Computed values

r2SCAN+rVV10 gives a free-standing (111) film of 8 cation layers cut from non-polar orthorhombic (Pbcn) HfO2 (indexed on a 4.9 × 5.7 × 5.2 Å cell, bare) (remark: not checked against measurements) a surface stress along the cell's 7.15 Å edge (positive if tensile) of 1.80 N/m, a surface stress perpendicular to the cell's 7.15 Å edge (positive if tensile) of 1.75 N/m and a magnitude of the shear surface stress along the cell's 7.15 Å edge of 0.55 N/m.